DFT results

SnBa3O5 in P-43m
functional: PBEsol
m_e*: 0.42 m_0

TlC4O2F2 in P-1, -0.75% uniaxial strain parallel to [010]
functional: PBEsol
m_e*: 1.38 m_0

In2MgSeSTe2 in Pc
functional: r2SCAN
enthalpy of formation: -0.78 eV atom⁻¹

CeNF in R-3m, [1-100]–[0001] shear strain: +5.4%
functional: PBEsol
remark: doubtful
m_e*: 6.48 m_0